First-principles data

| Compound | System | Theory | Remark | Passivation reaction energy (negative if exothermic) exchanging atoms with orthorhombic S8 (Fermi level at mid-gap of amorphous InGaZnO4) [eV] | Passivation reaction energy (negative if exothermic) from H2S, releasing H2 (Fermi level at mid-gap of amorphous InGaZnO4) [eV] |
|---|---|---|---|---|---|
| an O vacancy with added S near the interface of amorphous SiO2 on amorphous InGaZnO4 (model 2) | 2.3 Å into the amorphous InGaZnO4 from interface 1 | HSE06 | one site in one model; the defect moves or rebonds away from this site; an unsure charge correction; a lower structure may be missing; includes a wider rearrangement of the stack; not checked against measurements | 1.97 | 2.40 |